Computed values

[LDA] Zr3CN2 (P-3m1), (10-10) surface, 11.3 Å film (remark: doubtful: it includes the strain energy of another functional's geometry): surface energy = 3.27 J/m²
[GGA-PBE] Pd1 Ru1 Si4 (R-3m, #166), (11-20) surface, 8.1 Å film: surface energy = 1.13 J/m²
[MACE-MPA-0 (machine-learned potential)] MnP-type nickel monosilicide (Pnma, #62), (100) surface, 5.1 Å film: surface energy = 1.99 J/m²
[PBE+D3] defect stannite zinc indium selenide (I-42m, #121), (101) surface, 5.2 Å film (remark: doubtful: it includes the strain energy of another functional's geometry): surface energy = 0.50 J/m²
[GGA-PBE] GdCl3 (P63/m), (0001) surface, 6.1 Å film: surface energy = 0.35 J/m²
[LDA] zirconium oxide (P4_2/nmc, #137), (100) surface, 9.0 Å film (remark: doubtful: it includes the strain energy of another functional's geometry): surface energy = 1.76 J/m²; vs experiment: ZrO2 (tetragonal, P42/nmc): mean surface energy = 0.9 J/m² (nanostructure, surface enthalpy, nanocrystalline samples, area from XRD crystallite size, oxide melt solution calorimetry)
[revPBE] platinum, (001) surface, 3.9 Å film (remark: doubtful: it includes the strain energy of another functional's geometry): surface energy = 1.64 J/m²; vs experiment: Pt (Fm-3m): mean surface energy = 2.28 J/m² (polycrystal)
[PW91] Ir3 Nb1 (Pm-3m, #221), (111) surface, 6.8 Å film (remark: doubtful: it includes the strain energy of another functional's geometry): surface energy = 2.85 J/m²
[LDA] cubic barium dichloride (Fm-3m, #225), (111) surface, 12.8 Å film (remark: doubtful: it includes the strain energy of another functional's geometry): surface energy = 0.33 J/m²
[LDA] L11 CuNi (R-3m, #166), (11-20) surface, 5.0 Å film: surface energy = 2.67 J/m²
[SevenNet-l3i5 (machine-learned potential)] Sr2CoH6 (Fm-3m), (111) surface, 17.2 Å film: surface energy = 0.35 J/m²
[SevenNet-l3i5 (machine-learned potential)] O5 Ta1 V1 (P2_1/m, #11), (010) surface, 5.6 Å film: surface energy = 0.51 J/m²
[MACE-MPA-0 (machine-learned potential)] Br1 Cl1 Li2 (P4/mmm, #123), (110) surface, 5.3 Å film: surface energy = 0.11 J/m²
[PW91] L12 PtNi3 (Pm-3m, #221), (111) surface, 8.4 Å film (remark: doubtful: it includes the strain energy of another functional's geometry): surface energy = 2.07 J/m²
[GGA-PBE] I4 La1 Sr1 (C2/c, #15), (001) surface, 6.2 Å film: surface energy = 0.21 J/m²
[vdW-DF-C09] Ge1 Mo1 Si1 (I4mm, #107), (110) surface, 6.9 Å film (remark: doubtful: it includes the strain energy of another functional's geometry): surface energy = 2.37 J/m²
[EAM (force field)] hcp Pb (P63/mmc), (0001) surface, 11.7 Å film: surface energy = 0.35 J/m²; vs experiment: Pb (Fm-3m): mean surface energy = 0.56 J/m² (generally measured just below the melting point)
[PET-MAD-S 1.6 (machine-learned potential)] Na2ThF6 (P-62m), (10-10) surface, 15.6 Å film: surface energy = 0.37 J/m²
[PET-MAD-S 1.6 (machine-learned potential)] HfN (P63/mmc), (10-10) surface, 10.8 Å film: surface energy = 2.46 J/m²
[PET-OMat-S (machine-learned potential)] Au4 V1 (I4/m, #87), (110) surface, 4.5 Å film: surface energy = 0.99 J/m²
[LDA] Al1 N4 Sc3 (I4/mmm, #139), (100) surface, 11.0 Å film (remark: doubtful: it includes the strain energy of another functional's geometry): surface energy = 1.43 J/m²
[GGA-PBEsol] hexagonal trisodium bismuthide (P6_3/mmc, #194), (0001) surface, 5.6 Å film: surface energy = 0.34 J/m²
[Buckingham (force field)] titanium(IV) oxide (Pnma, #62), (001) surface, 4.5 Å film: surface energy = 0.74 J/m²; vs experiment: TiO2 (rutile, P42/mnm): mean surface energy = 2.2 J/m² (surface enthalpy)
[PBEsol+D3] Mg1 O2 Zn1 (P3m1, #156), (11-20) surface, 6.6 Å film (remark: doubtful: it includes the strain energy of another functional's geometry): surface energy = 1.60 J/m²
[PBE+U] Li2 Mn1 O2 (P-3m1, #164), (0001) surface, 10.5 Å film (remark: doubtful: it includes the strain energy of another functional's geometry): surface energy = 0.42 J/m²
[PET-OMat-S+D3(BJ) (machine-learned potential)] MgSiO3 (C2/m), (100) surface, 5.2 Å film: surface energy = 1.22 J/m²
[GGA-PBE] orthorhombic platinum monogermanide, (001) surface, 9.3 Å film: surface energy = 1.08 J/m²
[PBEsol+D3(BJ)] anti-CdCl2-type cesium monoxide, (11-20) surface, 18.6 Å film (remark: doubtful: it includes the strain energy of another functional's geometry): surface energy = 0.38 J/m²
[rVV10] Na2 O2 Pt1 (Immm, #71), (010) surface, 9.3 Å film (remark: doubtful: it includes the strain energy of another functional's geometry): surface energy = 0.86 J/m²
[GGA-PBE] fcc titanium, (001) surface, 4.1 Å film (remark: doubtful: it includes the strain energy of another functional's geometry): surface energy = 1.43 J/m²; vs experiment: Ti (P63/mmc): mean surface energy = 1.7 J/m²
[MACE-MPA-0 (machine-learned potential)] S3 Sn1 Sr1 (Pnma, #62), (010) surface, 5.8 Å film: surface energy = 0.34 J/m²
[PET-OMAD-S (machine-learned potential)] Mo2 W3 (C2/m, #12), (110) surface, 12.6 Å film: surface energy = 3.45 J/m²